DFT results

interstitial O near the interface of Al2O3 on cation-terminated In0.5Ga0.5As(001) (5.8 Å into the amorphous Al2O3 from interface 1, the upper cation-terminated (001) face of In0.5Ga0.5As against Al2O3, bonded to 2 Al + 1 O at charge 0, bonded to 3 Al at charge -2) was studied in TASK (remark: one site in one model; one charge is only metastable; includes a wider rearrangement of the stack; not converged with the cell's size; the same calculation in HSE06 missed its lab check), where its E_t − E_v (0/-2), In₀.₅Ga₀.₅As equals -1.42 eV.